First-principles data

Within r²SCAN+U, F6 Mo1 Na2 (P42/mnm, #136) is found to have a CBM effective mass of 26.00 m_e. Al1 As2 Li1 Na2 (Ibam, #72) was studied in r2SCAN, where its CBM effective mass equals 0.50 m_e. Within r²SCAN+rVV10, Fr1 La1 S2 (R-3m, #166) is found to have a CBM effective mass of 0.56 m_e. C3H5CdCl3N2 (C2/c) was studied in r²SCAN+rVV10, where its CBM effective mass equals 5.50 m_e. CrHP2O7·7H2O (P-1, #2) was studied in r²SCAN+U+rVV10, where its CBM effective mass equals 37.00 m_e. AgO (P21/c) was studied in r2SCAN, where its CBM effective mass equals 0.61 m_e. Within r²SCAN+rVV10, Br3 In1 K1 Li1 (P21/m, #11) is found to have a CBM effective mass of 1.80 m_e. Ge1 Na2 Se4 Th1 (P2/m, #10) was studied in r²SCAN+rVV10, where its CBM effective mass equals 0.94 m_e. NaBiHgF6 (P3) was studied in r2SCAN, where its CBM effective mass equals 2.60 m_e. Sr3CaPa2N6 (C2/m) was studied in r2SCAN, where its CBM effective mass equals 0.62 m_e. Rb2NaInF6 (Fm-3m) was studied in r2SCAN, where its CBM effective mass equals 0.59 m_e. Bi1 K2 Li4 Sb1 (Pmm2, #25) was studied in r²SCAN+rVV10, where its CBM effective mass equals 0.24 m_e. Within r²SCAN+rVV10, C7H8O (P21, #4) is found to have a CBM effective mass of 1.90 m_e. Within r2SCAN, O24 P6 Sn4 Sr1 (R-3, #148) is found to have a CBM effective mass of 0.57 m_e. Within r2SCAN, yttrium ultraphosphate (P1, #1) is found to have a CBM effective mass of 0.56 m_e. Within r2SCAN, Ag1 Co1 H6 Na2 (P-3m1, #164) is found to have a CBM effective mass of 0.61 m_e. Within r²SCAN+U, Fe1 Nb1 O6 Ta1 (P42nm, #102) is found to have a CBM effective mass of 1.90 m_e. Within r²SCAN+U, F3 In1 Mn1 (Ama2, #40) is found to have a CBM effective mass of 0.60 m_e. Cl2 H6 N2 Sr1 (C2/m, #12) was studied in r²SCAN+rVV10, where its CBM effective mass equals 0.48 m_e. Al1 Cl1 Po1 (Pnnm, #58) was studied in r²SCAN+rVV10, where its CBM effective mass equals 0.29 m_e. Within r²SCAN+rVV10, Cl8 Li2 Np1 Sr1 (P2/m, #10) is found to have a CBM effective mass of 21.00 m_e. F6 Li1 Mo1 Rb2 (Fm-3m, #225) was studied in r²SCAN+U, where its CBM effective mass equals 26.00 m_e. Within r²SCAN+rVV10, Sn4 Sr1 Te6 (P1, #1) is found to have a CBM effective mass of 0.36 m_e. Within r²SCAN+U, Cd1 Co1 F6 Sr1 (P-31c, #163) is found to have a CBM effective mass of 0.58 m_e.